Computed values

ordered Si0.5Ge0.1Sn0.4 [No. 119] by PET-OMat-S (machine-learned potential) → bulk modulus 55 GPa
SnZnSr [No. 194] by PBEsol (remark: doubtful) → resistivity from phonons at 300 K (in the basal plane) 49.79 μΩ cm, resistivity from phonons at 300 K (along c) 242.8 μΩ cm, electron-phonon coupling constant λ 0.227, electrons' mean free path at 300 K 25.26 nm
MoNb [No. 227] by HSE03 → volume 16.4 Å³/atom
Zn2Pb2S3Se [No. 156] by r2SCAN → hole mass (harmonic mean over directions) 0.513 m_e